Simulation summary

Within r2SCAN, BiAlF6 (bismuth aluminum fluoride) (space group R-3) is found to have a static dielectric constant ε0 of 9.0.
Within r2SCAN, gamma-Li3PS4 is found to have an upper limit of the phonon spectrum of 592 cm⁻¹, a maximum ωLO(Γ) of 590 cm⁻¹, an arithmetic mean of the phonon frequencies of 289 cm⁻¹, a TD derived from the average phonon frequency of 555 K, a max. phononic bandgap width of 82 cm⁻¹ and a zero-point energy correction of 53.8 meV/atom.